Task: estimate the r²SCAN result for S-site P (P(S)) in O3-type NaCrS2 (R-3m) (7.14% P-doped).
Answer: lattice constant a 3.592 Å, lattice constant c 19.16 Å, mean distance from the doped site to its 3 nearest neighbours 2.359 Å and change in volume per atom 0.347 %

Q: What does PBE give for O-site Cl (Cl(O)) in β-TaNO (1/8 substitution)?
A: The lattice constant a is 5.104 Å, the lattice constant b is 5.125 Å, the lattice constant c is 5.280 Å, the mean distance from the doped site to its 3 nearest neighbours is 2.376 Å and the change in volume per atom is 4.111 %.

Q: What does PBE give for S-site P (P(S)) (next to 1 Ca and 3 Cd) in ordered Cd0.5Hg0.5CaS2 (P3m1) (6.25% P-doped)?
A: The lattice constant a is 4.377 Å, the lattice constant c is 13.96 Å, the mean distance from the doped site to its 4 nearest neighbours is 2.679 Å and the change in volume per atom is 0.329 %.

Q: What does PBE give for Al1 As1 Fe6 N2 (I-42m)?
A: The lattice constant a is 5.198 Å and the lattice constant c is 7.772 Å.

Q: What does PBE give for As-site P (P(As)) (next to 6 Zr) in ordered Hf0.5Zr0.5As (P-6m2) (1/16 substitution)?
A: The lattice constant a is 3.812 Å, the lattice constant c is 12.84 Å, the mean distance from the doped site to its 6 nearest neighbours is 2.735 Å and the change in volume per atom is -0.519 %.

Q: What does r²SCAN give for B substituting for C (site 1 of 2) in Pb4C3Ge (P-4m2) (16.7% B)?
A: The lattice constant a is 3.879 Å, the lattice constant c is 11.58 Å, the mean distance from the doped site to its 4 nearest neighbours is 2.345 Å and the change in volume per atom is -0.164 %.

Task: estimate the PBE result for Pb substituting for Al (site 1 of 3) in Ga3Al3AsP5 (P1) (1 in 9).
Answer: lattice constant a 5.589 Å, lattice constant b 6.848 Å, lattice constant c 7.908 Å, mean distance from the doped site to its 4 nearest neighbours 2.702 Å and change in volume per atom 2.553 %

Q: What does PBEsol give for P-site N (N(P)) in CuAu-ordered GaP0.5As0.5 (12.5% N-doped)?
A: The lattice constant a is 3.878 Å, the lattice constant c is 5.492 Å, the mean distance from the doped site to its 4 nearest neighbours is 2.042 Å and the change in volume per atom is -3.282 %.

Task: estimate the PBE result for a (0001) surface slab of Co2 Fe1 (thickness ≈ 12 Å, indexed as {111} in the underlying cubic cell).
Answer: lattice constant a 2.515 Å, mean distance to the nearest neighbour 2.480 Å and height between the outermost atoms 10.15 Å

Q: What does PBEsol give for a (001) film of TiAu2 (about 13 Å thick)?
A: The lattice constant a is 3.413 Å, the mean distance to the nearest neighbour is 2.775 Å and the height between the outermost atoms is 11.23 Å.

Q: What does PBE give for C1 N2 Zr3 (Immm)?
A: The lattice constant a is 3.282 Å, the lattice constant b is 4.630 Å, the lattice constant c is 9.860 Å, the density is 6.953 g/cm³, the mean distance to the nearest neighbour is 2.310 Å and the shortest distance between two atoms is 2.305 Å.

Q: What does PBEsol give for Bi2 Fe1 O6 Ru1 (R3)?
A: The lattice constant a is 5.618 Å, the lattice constant c is 13.29 Å, the density is 9.200 g/cm³, the mean distance to the nearest neighbour is 2.069 Å and the mean distance from Bi to its 6 nearest neighbours is 2.385 Å.

Q: What does r²SCAN give for Cu substituting for Rh in Ru3RhAl4 (Im-3m) (1 in 4)?
A: The lattice constant a is 5.956 Å, the mean distance from the doped site to its 8 nearest neighbours is 2.614 Å and the change in volume per atom is -0.167 %.

Task: estimate the PBE+D3(BJ) result for S-site N (N(S)) (next to 3 Ta) in ordered Ta0.5Nb0.5S2 (P-6m2) (1/16 substitution).
Answer: lattice constant a 3.283 Å, lattice constant c 11.62 Å, mean distance from the doped site to its 3 nearest neighbours 2.030 Å and change in volume per atom -0.990 %

Q: What does r²SCAN give for ordered Cs0.75Rb0.25F (Pm-3m)?
A: The lattice constant a is 5.934 Å.

Task: estimate the r²SCAN result for ordered Sn0.5Si0.25Ge0.25O2 (Immm).
Answer: lattice constant a 6.002 Å, lattice constant b 6.352 Å and lattice constant c 6.481 Å